Calculated properties

Within GGA-PBEsol, a neutral Ga-on-Cr antisite in CrGaO3 (space group R32) (40-atom cell) is found to have a mean outward shift of the defect site's first shell of neighbours of 0.007 Å and a largest shift of a host atom of 0.021 Å.
Within PBE+U, monoclinic ordered Mg0.25Cd0.5Zn0.25Te (space group No. 8) is found to have a computed band gap of 1.01 eV.
monoclinic C3Ge2Si5 (space group No. 8) was studied in GFN1-xTB (tight binding), where its density of states within about 0.4 eV of the Fermi level equals 0.111 states/eV per atom.
Within MS2, monoclinic Ge2O6Ti(001) (space group No. 5) (5.9 Å film) (remark: doubtful: it includes the strain energy of another functional's geometry) is found to have a surface energy of 1.60 J/m².
SnCuO2 (space group P4mm) was studied in PBE+D3(BJ), where its lattice constant a equals 3.859 Å, its lattice constant c equals 4.059 Å, its density equals 5.887 g/cm³, its mean distance to the nearest neighbour equals 2.035 Å and its mean spacing of the layers equals 4.059 Å.
Within HSE, tetragonal ordered Hf0.5Ti0.5O2(100) (space group No. 113) (9.5 Å film) is found to have a computed band gap of 4.56 eV. Experimentally, Hf0.5Ti0.5O2 (orthorhombic, Pbcn) has an optical gap of 3.42 eV (film, annealed, indirect allowed transition, XPS Hf:Ti 0.38:0.62, optical absorption).
A Ga-for-Si substitution (next to 1 Ge and 3 Si) in trigonal CGeSi2 (space group No. 156) (25% Ga) was studied in GFN1-xTB (tight binding), where its density of states within about 0.4 eV of the Fermi level equals 0.229 states/eV per atom.
monoclinic Ge2Sn(100) (space group No. 12) (12.6 Å film, hydrogen-capped) was studied in GGA-PBEsol, where its surface energy relative to the bulk and H2 molecules equals 0.458 J/m².
The (010) surface of In2GaAsSb2 (space group Imm2) (13.5 Å film) was studied in PBE+D3, where its work function equals 4.39 eV.
A 2D form of tetragonal O4Pb3Sn (space group No. 107) (1 layer) was studied in rev-vdW-DF2, where its computed smallest direct gap equals 2.317 eV.
Within GGA-PBE, face-centered cubic Au(001) (6.2 Å film) is found to have a mean distance to the nearest neighbour of 2.916 Å, a distance between the film's outermost nuclei of 4.095 Å and a shortest distance between two atoms of 2.916 Å.
monoclinic Na2NiO2 (space group No. 12) was studied in r²SCAN, where its lattice constant a equals 5.349 Å, its lattice constant b equals 9.451 Å and its lattice constant c equals 2.827 Å.
Within r²SCAN, orthorhombic AlBNP (space group No. 25) is found to have a density of states within about 0.4 eV of the Fermi level of 0.157 states/eV per atom.
monoclinic As3BrCl2Mn2P2 (space group No. 8) was studied in GGA-PBE (remark: doubtful: it includes the strain energy of another functional's geometry), where its formation energy equals -0.25 eV per atom.
Within DFT-LDA, neutral interstitial Sb in triclinic MnSb2Se4 (space group No. 2) (28-atom cell) (remark: not the ground state) is found to have a net spin moment of the cell of 19 μB and a largest spin moment on one atom of 4.571 μB.
An Al-for-Ge substitution in orthorhombic GePd (1 in 16) was studied in GGA-PBEsol, where its substitution energy equals -0.65 eV.